{"formula": "1T'-TaTe2", "sg": "C2/m", "case": "La substituting for Ta (site 2 of 2), 16.7% La", "xc": "HSE03", "density of states within about 0.4 eV of the Fermi level [states/eV per atom]": 0.456}
{"formula": "BaSr4Zn", "sg": "P4/mmm", "xc": "HSE06", "density of states within about 0.4 eV of the Fermi level [states/eV per atom]": 1.020}
{"formula": "V2Ru3", "sg": "I4/mmm", "case": "neutral Vac_Ru (4-fold site), periodic cell with 25 atoms", "xc": "PBEsol", "density of states within about 0.4 eV of the Fermi level [states/eV per atom]": 0.935}
{"formula": "Ba2Ir3AgSn4", "sg": "C222", "xc": "HSE06", "density of states within about 0.4 eV of the Fermi level [states/eV per atom]": 0.565}
{"formula": "HfMoSi4", "sg": "P4/mmm", "xc": "LAK", "density of states within about 0.4 eV of the Fermi level [states/eV per atom]": 0.241}
{"formula": "Pt4Ag", "sg": "R-3m", "xc": "vdW-DF2", "density of states within about 0.4 eV of the Fermi level [states/eV per atom]": 1.213}
{"formula": "Cu3AsS4", "sg": "I-42m", "case": "Bi substituting for S, 1 in 16", "xc": "r²SCAN+SOC", "density of states within about 0.4 eV of the Fermi level [states/eV per atom]": 0.266}
{"formula": "La2Fe2In", "sg": "P4/mbm", "case": "Sn substituting for In, 1 in 6", "xc": "r2SCAN", "density of states within about 0.4 eV of the Fermi level [states/eV per atom]": 0.753, "spin polarisation near the Fermi level [%]": -14.71, "net spin moment of the cell [μB]": 24.19, "largest spin moment on one atom [μB]": 2.653}
{"formula": "Ta2GaC MAX phase", "sg": "P63/mmc", "case": "Ag substituting for Ta, 1 in 16", "xc": "r2SCAN", "density of states within about 0.4 eV of the Fermi level [states/eV per atom]": 0.333}
{"formula": "Ti3Pt", "sg": "Pm-3n", "xc": "HSE06", "density of states within about 0.4 eV of the Fermi level [states/eV per atom]": 0.865}
{"formula": "TbRh3B", "sg": "Pm-3m", "xc": "SOGGA", "density of states within about 0.4 eV of the Fermi level [states/eV per atom]": 1.790, "spin polarisation near the Fermi level [%]": -75.12, "largest spin moment on one atom [μB]": 5.925}
{"formula": "La3Se2S", "sg": "P-3m1", "case": "neutral Se_i, periodic cell with 24 atoms", "xc": "r2SCAN", "density of states within about 0.4 eV of the Fermi level [states/eV per atom]": 0.489}
{"formula": "Ni4AgIn", "sg": "F-43m", "case": "neutral In vacancy, 24-atom cell", "xc": "r2SCAN", "remark": "not the ground state; doubtful", "density of states within about 0.4 eV of the Fermi level [states/eV per atom]": 1.036}
{"formula": "RuCo2GeSi2", "sg": "P4mm", "xc": "TASK", "density of states within about 0.4 eV of the Fermi level [states/eV per atom]": 0.378, "spin polarisation near the Fermi level [%]": -37.66, "largest spin moment on one atom [μB]": 0.998}
{"formula": "Pd5AuCu2", "sg": "I4/mmm", "case": "neutral N interstitial, 32-atom cell", "xc": "HSE06", "density of states within about 0.4 eV of the Fermi level [states/eV per atom]": 0.546}
{"formula": "δ-AuSn", "sg": "P6_3/mmc", "case": "Si_Au, site fraction 1/16", "xc": "SG4", "density of states within about 0.4 eV of the Fermi level [states/eV per atom]": 0.368}
{"formula": "PdCr2Te4", "sg": "I4_1/amd", "xc": "HSE06", "density of states within about 0.4 eV of the Fermi level [states/eV per atom]": 0.438, "spin polarisation near the Fermi level [%]": -22.85, "largest spin moment on one atom [μB]": 3.409}
{"formula": "Zr6CuTe2", "sg": "P31m", "case": "Cl_Te, site fraction 1/12", "xc": "PBEsol", "density of states within about 0.4 eV of the Fermi level [states/eV per atom]": 0.715}
{"formula": "SrAg5Se4", "sg": "Immm", "xc": "r2SCAN", "density of states within about 0.4 eV of the Fermi level [states/eV per atom]": 0.393}
{"formula": "TiNbCN", "sg": "P4mm", "case": "neutral V_Ti (next to 5 C and 1 N), periodic cell with 32 atoms", "xc": "rVV10", "density of states within about 0.4 eV of the Fermi level [states/eV per atom]": 0.362}
{"formula": "Sr3Ca2Sb3", "sg": "P6_3/mcm", "case": "neutral O_i, periodic cell with 32 atoms", "xc": "HSE06", "density of states within about 0.4 eV of the Fermi level [states/eV per atom]": 0.182}
{"formula": "Zr2Ni2Ag", "sg": "P4/mbm", "xc": "HSE03", "density of states within about 0.4 eV of the Fermi level [states/eV per atom]": 0.580}
{"formula": "Ta3Nb2Au", "sg": "P4/mmm", "xc": "TPSS", "density of states within about 0.4 eV of the Fermi level [states/eV per atom]": 0.975}
{"formula": "Ti3Ta3C4Si2", "sg": "P-3m1", "case": "neutral V_C (site 2 of 2), periodic cell with 48 atoms", "xc": "r²SCAN+rVV10", "density of states within about 0.4 eV of the Fermi level [states/eV per atom]": 0.358}
{"formula": "SrRh2B2", "sg": "Fddd", "case": "O_B, site fraction 1/12", "xc": "r²SCAN+D3(BJ)-ATM", "density of states within about 0.4 eV of the Fermi level [states/eV per atom]": 0.264}
{"formula": "Sc4GeC2Bi", "sg": "P-6m2", "xc": "PBEsol", "density of states within about 0.4 eV of the Fermi level [states/eV per atom]": 0.305}
{"formula": "Ta5Rh", "sg": "P4/mmm", "xc": "AM05", "density of states within about 0.4 eV of the Fermi level [states/eV per atom]": 0.832}
{"formula": "BaSrFeO4", "sg": "Cmcm", "case": "neutral H_i, periodic cell with 28 atoms", "xc": "PBEsol", "density of states within about 0.4 eV of the Fermi level [states/eV per atom]": 0.377, "spin polarisation near the Fermi level [%]": -62.31, "net spin moment of the cell [μB]": 13.52, "largest spin moment on one atom [μB]": 3.204}
{"formula": "ordered Ge0.5Si5.5C", "sg": "Cm", "case": "neutral V_Si (site 11 of 11), periodic cell with 28 atoms", "xc": "r2SCAN", "density of states within about 0.4 eV of the Fermi level [states/eV per atom]": 0.134}
{"formula": "SrRh2", "sg": "P6_3/mmc", "case": "Ag_Rh (site 1 of 2), x_Ag = 4.17%", "xc": "HSE06", "density of states within about 0.4 eV of the Fermi level [states/eV per atom]": 0.580}
{"formula": "WAl12", "sg": "Im-3", "case": "vanadium incorporated on the W sublattice, site fraction 1/4", "xc": "r²SCAN+SOC", "remark": "doubtful", "density of states within about 0.4 eV of the Fermi level [states/eV per atom]": 0.354}
{"formula": "TiCu2Al", "sg": "Fm-3m", "case": "Pt substituting for Cu, 1 in 16", "xc": "LDA", "density of states within about 0.4 eV of the Fermi level [states/eV per atom]": 0.446}